## cubic GeTe (P213, #198)
r²SCAN+rVV10 results
computed band gap: 0.84 eV
observed: GeTe (amorphous): optical gap 0.7 eV (amorphous)

## monoclinic Ga2BeGeN4 (Pc, #7)
DFT (r2SCAN) results
computed band gap: 3.21 eV

## rhombohedral ordered SiAs0.5P0.5 (R3m, #160)
hybrid DFT (HSE06) results
computed band gap: 0.78 eV

## AgCu5O3 (P-3m1)
r²SCANh results
computed band gap: 1.43 eV

## rhombohedral SnCu4P10 (R3m, #160)
hybrid DFT (HSE06) results
computed band gap: 1.07 eV

## GaTeI (P3m1)
HSE06+D3 results
computed band gap: 1.83 eV

## cubic BeLi (Fd-3m, #227)
DFT (r2SCAN) results
computed band gap: 0.00 eV

## cubic TaAg3Te4 (P-43m, #215)
hybrid DFT (HSE06) results
computed band gap: 1.91 eV

## rhombohedral GaSi2AsTe6 (R3, #146)
hybrid DFT (HSE06) results
computed band gap: 0.83 eV

## monoclinic Be3Zn2Si5N10 (Pc, #7)
hybrid DFT (HSE06) results
computed band gap: 5.37 eV

## half-Heusler PtTiGe (F-43m, #216)
hybrid DFT (HSE06) results
computed band gap: 1.63 eV

## rhombohedral TiBaO3
DD-RSH-CAM with spin-orbit coupling results
computed band gap: 4.95 eV
observed: TiBaO3 (P4mm): band gap 3.3 eV (n-type)

## orthorhombic GeOCl2 (Pna21, #33)
hybrid DFT (HSE06) results
computed band gap: 5.89 eV

## monoclinic Ta2PaB3O12 (C2/c, #15)
hybrid DFT (HSE06) results
computed band gap: 4.81 eV

## Pb3GeTe3S (R3m)
r²SCAN+rVV10 results
computed band gap: 0.51 eV

## triclinic CsOF8P (P-1, #2)
hybrid DFT (HSE06) results
computed band gap: 6.12 eV

## trigonal PbCNI (P3m1, #156)
hybrid DFT (HSE06) results
computed band gap: 3.43 eV

## triclinic Ta2Zr2Ca3O12 (P-1, #2)
hybrid DFT (HSE06) results
computed band gap: 4.77 eV

## cubic Ge3N4 (I-43d, #220)
DFT (r2SCAN) results
computed band gap: 2.40 eV

## tetragonal ordered Hg0.5Cd0.25Zn0.25S (P-42m, #111)
hybrid DFT (HSE06) results
computed band gap: 1.42 eV

## monoclinic ordered LuI0.5Br2.5 (C2, #5)
hybrid DFT (HSE06) results
computed band gap: 4.47 eV

## hexagonal GaZnAgCs3Sb3 (P-6, #174)
HSE06+D3 results
computed band gap: 1.09 eV

## Na12Sr2Ca(CN2)9 (P-3m1)
hybrid DFT (HSE06) results
computed band gap: 4.40 eV

## orthorhombic DyCsSb2Te5 (Pnma, #62)
hybrid DFT (HSE06) results
remark: 4f levels left out
computed band gap: 1.19 eV